Simulation summary

## gaseous NsBu2, name: di-sec-butylaminyl radical
binary-encounter-Bethe (BEB) theory on G0W0 levels//ωB97X-D3(BJ) results
remark: not checked against measurements
electron-impact total ionization cross section (TICS) at 70 eV: 25.6 Å²
electron-impact total ionization cross section (TICS) at 100 eV: 24.9 Å²
electron-impact total ionization cross section (TICS) at 200 eV: 19.6 Å²
electron-impact total ionization cross section (TICS) at 500 eV: 11.4 Å²
electron-impact total ionization cross section (TICS) at 1000 eV: 6.91 Å²